Computed values

We ran r2SCAN+rVV10 on single Nb atom on freestanding graphene with a divacancy whose 4 edge carbons each bind a single H (remark: not checked against measurements; a trap on the path costs more to leave; leaving the opening costs more) and found that its through-sheet diffusion barrier from where the atom lands is 1.14 eV.